First-principles data

With r2SCAN+rVV10, we obtain for Me2NH on bare Rh(111) (undissociated, 1.01 molecules/nm²) a net charge of the adsorbed species by Bader partitioning of 0.17 e and a work function shift upon adsorption of -1.15 eV. Calculations on HCl adsorbed on Ir(111) already carrying 5.8 CO adsorbates per square nanometre (1.03 nm² of surface per periodic cell) with rev-vdW-DF2 yield a net charge of the adsorbed species by Bader analysis of 0.03 e, an adsorbate-induced work function change of -0.27 eV and a top harmonic vibrational frequency of the adsorbed species of 2784 1/cm. With rev-vdW-DF2, we obtain for CH2OH adsorbed on Ru(10-15) a net charge of the adsorbed species by Bader analysis of -0.20 e, a ΔWF on adsorption, 1.35 nm² per adsorbate of -0.16 eV and a top harmonic vibrational frequency of the adsorbed species of 3362 1/cm. Calculations on HfCp(NMe2)3 adsorbed on amorphous SiO2 with 4.1 Si-CH3 per nm² (coverage 0.69 per nm², intact) with r2SCAN+rVV10 (remark: one small patch, and a learned potential made the glass) yield a net charge of the adsorbed species by Bader partitioning of 0.02 e and a VL shift upon adsorption of 0.10 eV. With rev-vdW-DF2, we obtain for C2 on the Al-precovered (13.8 atoms nm⁻²), Al/Sc-terminated Al3Sc(111) surface (1.16 nm² of surface per periodic cell) a net charge of the adsorbed species by Bader analysis of -4.11 e, an adsorbate-induced work function change of -0.07 eV and a top harmonic vibrational frequency of the adsorbed species of 779 1/cm. Calculations on HfCp(NMe2)3 adsorbed on bare Co(0001) (undissociated, 0.68 molecules/nm²) with r2SCAN+rVV10 yield a net charge of the adsorbed species by Bader partitioning of -0.06 e, a work function shift upon adsorption of -1.61 eV and an absolute value of the Hirshfeld magnetic moment on the adsorbate of 0.32 μ_B. Calculations on MoH2Cp adsorbed on Mo(111) with rev-vdW-DF2 yield a net charge of the adsorbed species by Bader analysis of -0.62 e, a ΔWF on adsorption, 1.2 nm² per adsorbate of -0.47 eV and a top harmonic vibrational frequency of the adsorbed species of 3154 1/cm. Calculations on MoH2 on Si-terminated Mo5Si3(110) with rev-vdW-DF2 yield a net charge of the adsorbed species by Bader analysis of -0.43 e, a ΔWF on adsorption, 1.01 nm² per adsorbate of -0.33 eV and a top harmonic vibrational frequency of the adsorbed species of 1308 1/cm. Calculations on ZnEt2 adsorbed on TiN(111), with a full layer of NH in the places of the next N (undissociated, 0.68 molecules/nm²) with r2SCAN+rVV10 (remark: an idealized termination) yield a net charge of the adsorbed species by Bader partitioning of -0.01 e and a work function shift upon adsorption of 0.08 eV. With r2SCAN+rVV10, we obtain for MgCp2 adsorbed on bare bixbyite Y2O3(111) (undissociated, 0.52 molecules/nm²) (remark: partly dissociated, with a bond stretched by over 18%) a net charge of the adsorbed species by Bader partitioning of 0.00 e and a VL shift upon adsorption of 0.28 eV. Calculations on SiMe4 adsorbed on Si(100)-(2×1), with one H on each dimer atom (undissociated, 0.85 molecules/nm²) with r2SCAN+rVV10 yield a net charge of the adsorbed species by Bader partitioning of -0.01 e and a VL shift upon adsorption of -0.05 eV. With r2SCAN+rVV10, we obtain for TiCl4 adsorbed on Ge(111), with one H on each top Ge atom (coverage 0.80 per nm², intact) (remark: the gap nearly closes, so it's sensitive to the cell and method) a net charge of the adsorbed species by Bader partitioning of -0.04 e and a VL shift upon adsorption of 0.11 eV. With rev-vdW-DF2, we obtain for SiHCl(ads) on W(110) (remark: some starts fell apart, so it may be short-lived) a net charge of the adsorbed species by Bader analysis of -0.46 e, a ΔWF on adsorption, 1.14 nm² per adsorbate of 0.13 eV and a top harmonic vibrational frequency of the adsorbed species of 1611 1/cm. Calculations on ZnMe2 adsorbed on bare bixbyite In2O3(111) (coverage 0.56 per nm², intact) with r2SCAN+rVV10 (remark: at best metastable, as a reacted form is lower in r2SCAN+rVV10) yield a net charge of the adsorbed species by Bader partitioning of 0.00 e and a VL shift upon adsorption of 0.10 eV. With r2SCAN+rVV10, we obtain for AsH3 adsorbed on the hydroxylated (110) surface of rutile SnO2 carrying 4.7 terminal and 4.7 bridging OH per nm² (undissociated, 0.78 molecules/nm²) a net charge of the adsorbed species by Bader partitioning of 0.03 e and a VL shift upon adsorption of -0.06 eV. With rev-vdW-DF2, we obtain for adsorbed MoH2 on Si-terminated tetragonal MoSi2(112) a net charge of the adsorbed species by Bader analysis of -0.84 e, a ΔWF on adsorption, 1.24 nm² per adsorbate of -0.01 eV and a top harmonic vibrational frequency of the adsorbed species of 1340 1/cm. Calculations on SiH2Cl adsorbed on Si-terminated C54-TiSi2(111) with rev-vdW-DF2 yield a net charge of the adsorbed species by Bader analysis of -0.34 e, a ΔWF on adsorption, 1.36 nm² per adsorbate of 0.39 eV and a top harmonic vibrational frequency of the adsorbed species of 2083 1/cm. With rev-vdW-DF2, we obtain for CC(O)CC(CF2)O(ads) on Al-terminated CuAl2(001), θ phase (remark: the surface itself rearranges) a net charge of the adsorbed species by Bader analysis of -4.42 e, a ΔWF on adsorption, 1.46 nm² per adsorbate of 0.66 eV and a top harmonic vibrational frequency of the adsorbed species of 1431 1/cm. Calculations on HfCl4/InP(100)-(2×2), P dimers with one H apiece (undissociated, 0.72 molecules/nm²) with r2SCAN+rVV10 yield a net charge of the adsorbed species by Bader partitioning of -0.24 e and a VL shift upon adsorption of 0.64 eV. With r2SCAN+rVV10, we obtain for NH2 adsorbed on hydroxylated m-HfO2(001), 7.6 bridging OH nm⁻² (undissociated, 0.95 molecules/nm²) a net charge of the adsorbed species by Bader partitioning of -0.05 e, a VL shift upon adsorption of -0.51 eV and an absolute value of the Hirshfeld magnetic moment on the adsorbate of 0.79 μ_B. Calculations on CH3N(C)CH2CH2N(CH2)CH3/NiAl(110) with mixed Al/Ni termination with rev-vdW-DF2 yield a net charge of the adsorbed species by Bader analysis of -1.33 e, a ΔWF on adsorption, 0.94 nm² per adsorbate of -1.68 eV and a top harmonic vibrational frequency of the adsorbed species of 3016 1/cm. With r2SCAN+rVV10, we obtain for SiPh(OMe)3 adsorbed on amorphous Al2O3 with 7.2 OH per nm² (undissociated, 0.45 molecules/nm²) (remark: one small patch, and a learned potential made the glass; the surface is metastable, as it has a lower form) a net charge of the adsorbed species by Bader partitioning of 0.02 e and a VL shift upon adsorption of -0.45 eV. Calculations on GeH4/CoSi2(111), clean surface, Si-Co-Si trilayer termination (undissociated, 0.91 molecules/nm²) with r2SCAN+rVV10 (remark: at best metastable, as a reacted form is lower in r2SCAN+rVV10) yield a net charge of the adsorbed species by Bader partitioning of -0.02 e and a work function shift upon adsorption of -0.06 eV. Calculations on acetic acid adsorbed on a free monolayer of WS2 (coverage 0.72 per nm², intact) with r2SCAN+rVV10 yield a net charge of the adsorbed species by Bader partitioning of -0.01 e and a VL shift upon adsorption of -0.11 eV. Calculations on Ti(CH3C(CH2)CH3)(N(CH3)2)2Cl adsorbed on Al-terminated γ-TiAl(110) with rev-vdW-DF2 (remark: some starts fell apart, so it may be short-lived) yield a net charge of the adsorbed species by Bader analysis of -2.39 e, a ΔWF on adsorption, 1.83 nm² per adsorbate of -0.32 eV and a top harmonic vibrational frequency of the adsorbed species of 3025 1/cm. With r2SCAN+rVV10, we obtain for ZnEt2 adsorbed on hydroxylated β-Ga2O3(010), with 5.8 terminal OH and 5.8 bridging OH per nm² (undissociated, 0.73 molecules/nm²) a net charge of the adsorbed species by Bader partitioning of -0.02 e and a VL shift upon adsorption of 0.46 eV. With r2SCAN+rVV10, we obtain for the Pt(PF3)4 adsorption complex on clean Cu(111) (undissociated, 1.14 molecules/nm²) (remark: at best metastable, as a reacted form is lower in r2SCAN+rVV10) a net charge of the adsorbed species by Bader partitioning of -0.71 e and a work function shift upon adsorption of -0.23 eV. With rev-vdW-DF2, we obtain for SiH3SiH2SiH2 adsorbed on Ni/Si-terminated NiSi(111) precovered with 1.9 (Cp) per nm² (1.54 nm² cell) a net charge of the adsorbed species by Bader analysis of -0.12 e, an adsorbate-induced work function change of 0.34 eV and a top harmonic vibrational frequency of the adsorbed species of 2139 1/cm. With rev-vdW-DF2, we obtain for Co(PF3)2/CoSi(100) with mixed Co/Si termination (remark: a bond is so stretched that an adsorbate may be little more than its pieces; some starts fell apart, so it may be short-lived) a net charge of the adsorbed species by Bader analysis of -0.45 e, a ΔWF on adsorption, 1.17 nm² per adsorbate of 0.32 eV and a top harmonic vibrational frequency of the adsorbed species of 822 1/cm.